Calculated properties

Crystal; Symmetry; Theory; Photon energy hν at the 1 per micron onset of direct absorption [eV]; Calculated energy difference ΔE (absorption onset minus band gap) [eV]; Photon energy hν at the 10 per micron onset of direct absorption [eV]; Direct contribution to the absorption coefficient at 589 nm [per μm]; Ideal solar cell efficiency η (thickness L = 0.5 μm, direct absorption) [%]
Cs3Eu2I2Br5; I4/mmm; r2SCAN+rVV10 shifted to the HSE06 gap; 3.23; 0.06; 3.68; 0.00; 2.6
CaPdF4; I4/mcm; r2SCAN shifted to the HSE06 gap; 3.67; 0.24; 7.05; 0.00; 0.7
CuAs2O4 (copper(II) metaarsenite); P42/mbc; r2SCAN shifted to the HSE06 gap; 3.87; 0.32; 3.92; 0.00; 0.1
BiMg2GaO6; R3; r2SCAN shifted to the HSE06 gap; 2.84; 0.13; 3.36; 0.00; 6.1
strontium calcium selenide SrCaSe2; R-3m; r2SCAN+rVV10 shifted to the HSE06 gap; 3.82; 0.84; 3.93; 0.00; 0.2
C4H32Ca3O26P2; P-1; r2SCAN+rVV10 shifted to the HSE06 gap; 6.81; 0.09; 6.91; 0.00; 0.0
Br2H6N2Sr; C2/m; r2SCAN+rVV10 shifted to the HSE06 gap; 5.74; 0.06; 6.57; 0.00; 0.0
TeO2 (tellurium dioxide); P-1; r2SCAN+rVV10 shifted to the HSE06 gap; 3.89; 0.13; 4.03; 0.00; 0.1